VSnO4 in Cmmm
functional: vdW-DF2
Voigt–Reuss–Hill shear modulus: 97.10 GPa
E_Hill: 247.5 GPa
highest spin magnetic moment among all atomic sites: 0.978 Bohr magnetons
ν (Hill average): 0.275
polycrystalline longitudinal sound velocity: 7.560 km/s
polycrystalline transverse sound velocity: 4.215 km/s

YPSe₄ in P1̄
functional: rVV10
Voigt–Reuss–Hill shear modulus: 11.25 GPa
E_Hill: 29.05 GPa
ν (Hill average): 0.291

CaPd₂PAs in I4mm
functional: PET-OMat-S (machine-learned potential)
Voigt–Reuss–Hill shear modulus: 32.21 GPa
E_Hill: 86.95 GPa
C11: 152.9 GPa
C12: 50.68 GPa
C13: 78.02 GPa
C33: 152.8 GPa

Cd₄AsSe₂I in I4̄2m
functional: PBEsol
Voigt–Reuss–Hill shear modulus: 12.78 GPa
E_Hill: 34.91 GPa
C11: 52.27 GPa
C12: 38.30 GPa
C13: 38.19 GPa

CaSnN₂ in R3̄m
functional: r2SCAN
Voigt–Reuss–Hill shear modulus: 103.2 GPa
E_Hill: 254.1 GPa
C11: 311.9 GPa
C12: 100.1 GPa
C13: 72.04 GPa
C33: 308.6 GPa

Ca₆Mg₅Al in Immm
functional: PET-MAD-S 1.6 (machine-learned potential)
Voigt–Reuss–Hill shear modulus: 15.79 GPa
E_Hill: 39.66 GPa
ν (Hill average): 0.256
polycrystalline longitudinal sound velocity: 5.221 km/s
polycrystalline transverse sound velocity: 2.991 km/s
θ_D^el: 316.7 K

CoPtPdNi in I4̄m2
functional: EAM (force field)
Voigt–Reuss–Hill shear modulus: 60.20 GPa
E_Hill: 164.9 GPa
C11: 269.5 GPa
C12: 179.6 GPa
C13: 191.6 GPa
C33: 236.3 GPa

Cr₂GaC in R3̄m
functional: SevenNet-0 (machine-learned potential)
Voigt–Reuss–Hill shear modulus: 40.57 GPa
E_Hill: 111.5 GPa
C11: 188.0 GPa
C12: 105.8 GPa
C13: 127.5 GPa
C33: 253.6 GPa

Sr₂MnO₃F in P4/nmm
functional: MACE-MPA-0 (machine-learned potential)
remark: not the ground state
Voigt–Reuss–Hill shear modulus: 41.75 GPa
E_Hill: 108.8 GPa
C11: 151.1 GPa
C12: 63.58 GPa
C13: 64.63 GPa
C33: 143.0 GPa

Lu₄Zr₃O₁₂ in P1
functional: MACE-MPA-0 (machine-learned potential)
Voigt–Reuss–Hill shear modulus: 76.65 GPa
E_Hill: 200.6 GPa
ν (Hill average): 0.309

LiTaCoAl in F4̄3m
functional: PET-OMat-S+D3(BJ) (machine-learned potential)
Voigt–Reuss–Hill shear modulus: 105.1 GPa
E_Hill: 259.6 GPa
ν (Hill average): 0.235
polycrystalline longitudinal sound velocity: 5.812 km/s
polycrystalline transverse sound velocity: 3.422 km/s
θ_D^el: 484.4 K

Ni₂CuAl in I4/mmm
functional: MACE-MPA-0 (machine-learned potential)
Voigt–Reuss–Hill shear modulus: 70.49 GPa
E_Hill: 184.9 GPa
C11: 230.5 GPa
C12: 102.2 GPa
C13: 151.8 GPa
C33: 204.3 GPa

BaCaMnCoO5 in I4/mmm
functional: PET-OMat-S (machine-learned potential)
Voigt–Reuss–Hill shear modulus: 29.83 GPa
E_Hill: 82.05 GPa
highest Γ-point phonon frequency of the simulation cell: 490.8 cm⁻¹
excess enthalpy over a mechanical mixture of P4/mmm BaCaMn₂O₅ and P4/mmm BaCaCo₂O₅: -7.233 meV/atom
ν (Hill average): 0.375
polycrystalline longitudinal sound velocity: 5.327 km/s

Pb₂SnS₂Se in P3̄m1
functional: SevenNet-l3i5 (machine-learned potential)
Voigt–Reuss–Hill shear modulus: 23.33 GPa
E_Hill: 60.74 GPa
C11: 81.15 GPa
C12: 31.50 GPa
C13: 41.55 GPa
C33: 68.86 GPa

CsRbPdH₄ in P4̄n2
functional: SevenNet-l3i5 (machine-learned potential)
Voigt–Reuss–Hill shear modulus: 3.76 GPa
E_Hill: 10.11 GPa
highest Γ-point phonon frequency of the simulation cell: 1933 cm⁻¹
excess enthalpy over a mechanical mixture of P42/mnm Cs₂PdH₄ and P42/mnm Rb₂PdH₄: 5.983 meV/atom
ν (Hill average): 0.344
polycrystalline longitudinal sound velocity: 2.199 km/s

V₂OH₂F₂ in C2/c
functional: r2SCAN
Voigt–Reuss–Hill shear modulus: 40.87 GPa
E_Hill: 104.5 GPa
highest spin magnetic moment among all atomic sites: 1.562 Bohr magnetons
ν (Hill average): 0.279
polycrystalline longitudinal sound velocity: 6.228 km/s
polycrystalline transverse sound velocity: 3.450 km/s

Ca₃PdIn₃Sn₂ in P6̄2m
functional: SevenNet-l3i5 (machine-learned potential)
Voigt–Reuss–Hill shear modulus: 14.91 GPa
E_Hill: 40.07 GPa
C11: 57.62 GPa
C12: 33.75 GPa
C13: 33.49 GPa
C33: 70.03 GPa

Mg₆Pd₂AlGa in Pmm2
functional: PET-MAD-S 1.6 (machine-learned potential)
Voigt–Reuss–Hill shear modulus: 28.85 GPa
E_Hill: 75.16 GPa
highest Γ-point phonon frequency of the simulation cell: 351.9 cm⁻¹
ν (Hill average): 0.303
polycrystalline longitudinal sound velocity: 5.056 km/s
polycrystalline transverse sound velocity: 2.689 km/s

CsRbOsO₄ in I4̄
functional: PBEsol
Voigt–Reuss–Hill shear modulus: 3.34 GPa
E_Hill: 9.33 GPa
C11: 26.32 GPa
C12: 12.21 GPa
C13: 11.14 GPa

Fe₃GaSi₂ in P6/mmm
functional: SevenNet-l3i5 (machine-learned potential)
Voigt–Reuss–Hill shear modulus: 80.01 GPa
E_Hill: 205.4 GPa
C11: 287.0 GPa
C12: 131.8 GPa
C13: 78.89 GPa
C33: 278.8 GPa

CaMgS₂O₈ in P3̄m1
functional: PBEsol
Voigt–Reuss–Hill shear modulus: 39.33 GPa
E_Hill: 101.3 GPa
C11: 164.9 GPa
C12: 74.64 GPa
C13: 41.24 GPa
C33: 104.8 GPa

CaNiPd₃Ga₆ in P6̄m2
functional: PET-OMat-S (machine-learned potential)
Voigt–Reuss–Hill shear modulus: 23.78 GPa
E_Hill: 65.96 GPa
C11: 121.0 GPa
C12: 82.74 GPa
C13: 87.25 GPa
C33: 116.4 GPa

Nb₂W₄Mo₃ in P3̄m1
functional: PET-OMAD-S (machine-learned potential)
Voigt–Reuss–Hill shear modulus: 91.93 GPa
E_Hill: 245.8 GPa
C11: 369.6 GPa
C12: 188.4 GPa
C13: 194.3 GPa
C33: 363.9 GPa

Rh2AgSn4 in R-3m
functional: PET-MAD-S 1.6 (machine-learned potential)
Voigt–Reuss–Hill shear modulus: 25.74 GPa
E_Hill: 70.60 GPa
C11: 109.3 GPa
C12: 77.57 GPa
C13: 72.91 GPa
C33: 173.0 GPa